First-principles data

- scrutinyite (lead dioxide), Fe_{Pb} center, 12.5% Fe: DFT (r2SCAN) lattice constant a 4.961 Å, lattice constant b 5.881 Å, lattice constant c 5.402 Å, mean distance from the doped site to its 6 nearest neighbours 1.896 Å, change in volume per atom -4.194 %
- La4BiAs2Te (space group P2/m, no. 10), neutral V_{As} center (site 1 of 2), 32-atom cell, from the pure elements: DFT (LDA) (remark: doubtful: it includes the strain energy of another functional's geometry) defect formation energy 4.1 eV
- CuSbSe (100) surface (space group Pmn21, no. 31), 9.6 Å film: vdW-DF-cx density of states within about 0.2 eV of the Fermi level 0.369 states/eV per atom
- La-Ag-Cu compound La2Ag3Cu2 (space group C2/m, no. 12), neutral N_{i} center, 28-atom cell: DFT (PBEsol) density of states within about 0.4 eV of the Fermi level 0.551 states/eV per atom
- Hf2NiZnN (hafnium nickel zinc nitride) (space group P4/nmm, no. 129): DFT (r2SCAN) energy of formation -0.9 eV/atom
- Ni-Au-In compound Ni2AuIn2 (space group P3m1, no. 156), Pd_{Au} center (6-fold site), 1 in 6: PET-OMat-S (machine-learned potential) substitution energy 0.1 eV
- La3Pt3InGaSn (space group Pm, no. 6): DFT (PBEsol) volume 22 Å³/atom
- Ba2Ag2Al2GaSn3 (space group C2, no. 5): DFT (r2SCAN) mean distance from Ga to its 4 nearest neighbours 2.734 Å, mean distance from Sn to its 4 nearest neighbours 2.876 Å
- CdHg5S2Se4 (space group P1, no. 1): DFT (PBEsol) calculated band gap 0.0 eV
- LaScSe2, (11-20) film, about 12 Å thick (on the ordered crystal's own axes): hybrid DFT (HSE06) work function 2.5 eV
- Hf2Co12Si7 (hafnium cobalt silicide) (space group P-6, no. 174), neutral V_{Co} center (11-fold site), 42-atom cell: r2SCAN+rVV10 (remark: doubtful: the moment doesn't fit the electron count, so bands are partly filled on this k-mesh) net spin moment of the cell 9.954 μB, largest spin moment on one atom 1.358 μB
- NbTi5Si6 (space group Immm), Al substituting for Si (site 1 of 3), 1 in 12: r2SCAN+SOC (remark: doubtful: it includes the strain energy of another functional's geometry) substitution energy 0.1 eV
- SnGe3Se3Te (space group R3m), (11-20) surface, 10.1 Å film: DFT (LDA) calculated band gap 0.7 eV
- rubidium hexafluororuthenate(V) (space group R-3m, no. 166), (11-20) slab, 11.7 Å film: DFT (r2SCAN) surface energy 0.1 J/m2
- In3GaBi4 (space group P-43m), Zn substituting for Ga, 1 in 4: AM05 density of states within about 0.4 eV of the Fermi level 0.447 states/eV per atom
- titanium aluminide (space group P3m1, no. 156), neutral Al_{Ti} center (site 5 of 5), 40-atom cell, Al-rich: DFT (PBEsol) defect formation energy 0.0 eV
- PtCu2, (001) film, about 11 Å thick, with Fe for the outermost Cu: MS1 net moment 0.6 μB/atom
- In4GaTe5 (space group Immm): vdW-DF-cx (remark: doubtful: it includes the strain energy of another functional's geometry) energy of formation -0.3 eV/atom
- La3Ni4Si2 (lanthanum nickel silicide) (space group C2/m, no. 12): DFT (r2SCAN) density of states within about 0.2 eV of the Fermi level 0.747 states/eV per atom
- ZrTiCu (space group I4mm), (110) surface, 8.6 Å film: r2SCAN+SOC (remark: doubtful: it includes the strain energy of another functional's geometry) surface energy 2.0 J/m2
- Sr3PtAlIn2Sn2 (space group Amm2): MACE-MPA-0 (machine-learned potential) energy of formation -0.6 eV/atom
- chalcopyrite zinc silicon arsenide, Sn_{Si} center, 1 in 8: hybrid DFT (HSE06) calculated widest gap near the Fermi level 1.792 eV, calculated gap between filled and empty levels 1.792 eV; vs measured: undoped ZnSiAs2 (chalcopyrite, I-42d): band gap 1.7 eV (300 K, direct)
- MnGa2Se4 (space group I-4), Ge substituting for Ga (site 2 of 2), 10% Ge: RS-DDH calculated gap between filled and empty levels 0.988 eV, net spin moment of the cell 24 μB, largest spin moment on one atom 4.436 μB
- LaIrSbO (101) surface (space group P4/nmm, no. 129), 7.6 Å film: TM density of states within about 0.2 eV of the Fermi level 0.220 states/eV per atom
- Ti2Te3 (space group C2/m), (010) surface, 5.6 Å film: TM (remark: doubtful: it includes the strain energy of another functional's geometry) surface energy 0.8 J/m2
- Mg2SiO4 (space group P-3m1), Pt substituting for Mg (site 2 of 2), 12.5% Pt: r2SCAN+D3(BJ) net spin moment of the cell 2 μB, largest spin moment on one atom 1.296 μB
- KScTi2O6 (potassium scandium titanium oxide) (space group C2/c, no. 15): r2SCAN+D3(BJ)-ATM mean electron mass 1.84 m_e
- Li2PtH6 (space group Fm-3m), In substituting for Pt, 1 in 8: hybrid DFT (HSE06) calculated widest gap near the Fermi level 1.436 eV, calculated gap between filled and empty levels 0.000 eV, net spin moment of the cell 1 μB, largest spin moment on one atom 0.074 μB
- ordered Mg0.5Cd0.5TiN2 (space group Pc, no. 7): DFT (PBEsol) (remark: doubtful: the cell and its end members may not have kept one structure) energy of mixing from CdTiN2 and MgTiN2 in the Pna21 structure 24.74 meV/atom
- ordered Na0.5Li0.5NbTe2 (space group C2/m, no. 12): PET-MAD-S 1.6 (machine-learned potential) volume 24 Å³/atom
- LaAuZnAs2 (lanthanum gold zinc arsenide) (space group P3m1, no. 156), neutral As_{Zn} center, 45-atom cell: vdW-DF-C09 density of states within about 0.4 eV of the Fermi level 0.186 states/eV per atom
- Ti3C2O (space group C2/m, no. 12), Sn_{Ti} center (site 1 of 2), 1 in 18: PET-MAD-S 1.6 (machine-learned potential) substitution energy 5.9 eV